Computed values

r2SCAN meta-GGA gives La2Rh4ZnGa3 (P-4m2) a stiffness coefficient c11 of 176 GPa, a stiffness coefficient c12 of 85.6 GPa, a stiffness coefficient c13 of 107 GPa, a stiffness coefficient c33 of 169 GPa, a stiffness coefficient c44 of 23.8 GPa and a stiffness coefficient c66 of 35.6 GPa.

HSE06 hybrid DFT predicts that F3 Mn8 O13 (Pm) has a maximum absolute site-projected moment within Mn spheres of 3.31 μ_B and a maximum absolute site-projected moment within O spheres of 0.20 μ_B.